compound	symmetry	system	theory	V/N [A^3/atom]
Ge$_{2}$Ga$_{2}$Se$_{5}$	No. 164	-	DFT-LDA	20.8
RuCoAl$_{2}$	No. 123	under uniaxial strain of +1% in the [110] direction	DFT (PBEsol)	12.4